First-principles data

Formula & Symmetry & Case & Method & Remark & Result \\
\hline
gallium mononitride (GaN) & - & defect pair of B incorporated on the Ga sublattice and Li incorporated on the Ga sublattice, spin state with total moment 1 μB for defect charge +1 and 0 μB for defect charge 0, metastable form of the defect at charge 0 & DD-r2SCAN & the same atoms are lower as another defect; such values missed their lab check & relaxation energy (charge +1, from the geometry of charge 0) 1.30 eV; Huang Rhys factor (charge +1, from the geometry of charge 0) 49; effective phonon energy (charge +1, along the +1/0 configuration coordinate) 24 meV; relaxation energy (charge 0, from the geometry of charge +1) 1.17 eV; Huang Rhys factor (charge 0, from the geometry of charge +1) 37; effective phonon energy (charge 0, along the +1/0 configuration coordinate) 29 meV \\
bare W(110) & - & band of the Hf-Cl stretch of Cl bonded to Hf (one mode per cell) at the reacting site after the step HfCl4 → HfCl3* + Cl*, 1.1 nm² cell & rev-vdW-DF2 & not checked against measurements; the product may have lower forms & infrared intensity (per cell, field normal to the surface) 18 km/mol \\
polar Pca2₁ HfO$_{2}$ containing In on 6.25% of cation sites together with compensating O-site vacancies on 1.56% of O sites & - & (001)-oriented film at +2% epitaxial strain, biaxial, one Hf$_{30}$In$_{2}$O$_{63}$ special quasirandom structure, uniform switching in which polar layers become spacers and vice versa & r2SCAN+rVV10 & - & volume per cation site (at the transition state) 34.51 Å³; theoretical band gap (at the transition state) 3.73 eV \\
amorphous HfO$_{2}$ with 6.7 F/nm² & - & ligand transfer F* + CCl4 → Cl* + CFCl3, which hands Cl to a top Hf atom (originally bonded to 5 F and 1 O), 1.19 nm² slab cell & rev-vdW-DF2//r2SCAN+rVV10 & r2SCAN+rVV10 missed its lab check on barriers; its electronic state is in doubt; one patch of a glass that a learned potential made; the barrier may be largely the molecule's release from another site; the saddle may be that of another motion; the surface is metastable, as it has a lower form & activation barrier (from the adsorbed state) 1.31 eV; transition-state energy (relative to the separated reactants) 0.71 eV; reverse barrier (from the adsorbed products) 1.17 eV; overall barrier (largest rise from any state to a later one, desorption included) 1.31 eV \\
SiO2 on Si(001) & - & Si atom (bonded to 1 F at 1.58 Å and 3 O at 1.60 to 1.63 Å; bonded to the added F; 1.9 Å into the amorphous SiO2 from the interface) at a regular Si-Si bond with added 2 F (charge 0; 1.1 Å into the amorphous SiO2 from the interface) in a stack & PBEsol ΔSCF on HSE06 geometries & atoms' shifts narrowly missed their lab check; one small model of the interface; atoms move off their sites; the frozen core made Si's shifts 12% too large in test molecules & core-level Si 2p binding-energy shift (relative to the same atom without the defect) 1.25 eV; initial-state part of the Si 2p shift (relative to the same atom without the defect) 0.42 eV; final-state (screening) part of the Si 2p shift (relative to the same atom without the defect) 0.83 eV \\
intermediate 3 for the H$_{3}$PO$_{4}$-mediated scission of the Si–N bond in SiF$_{3}$–NHSiH$_{3}$ (model cluster for SiNₓ) in water & - & 4 further explicit waters, etchant at 1 mol/L, associative path; at this point: adduct & B3LYP-D4/C-PCM & - & Si-N distance (bond to the leaving group) 1.939 Å \\
elemental ruthenium (Ru) & No. 194 & substitutional-interstitial Al-N pair (Al on the Ru site), 96-site cell, d$_{pair}$ = 3.36 Å, 3 host neighbors in common, CN(N–Ru) = 6 & RPBE on rescaled r2SCAN geometries & not checked against measurements; the interaction reaches far, so further shells and periodic images may matter & binding energy (positive if they attract) 0.173 eV \\
a-InGaZnO (In:Ga:Zn = 2:1:3) & - & O atom (neighbours Zn at 1.90 Å (which has 4 O), Zn at 1.92 Å (5 O), In at 2.17 Å (6 O), Zn at 2.50 Å (5 O)), sample 1, generated by quenching, no defect introduced, smeared by 1 eV, energy axis anchored to the peak position measured for ZnO & r2SCAN with a full core hole & such values missed their lab check; a learned potential made the glass & onset of the O K-edge absorption (where the cross-section reaches 0.25 Mb) 531.35 eV; centroid of the O K-edge absorption (over 528 to 548 eV) 538.75 eV; peak energy of the O K-edge absorption (1st of 4 peaks) 532.8 eV; peak energy of the O K-edge absorption (2nd of 4 peaks) 534.7 eV; peak energy of the O K-edge absorption (3rd of 4 peaks) 538.4 eV; peak energy of the O K-edge absorption (4th of 4 peaks) 545.4 eV \\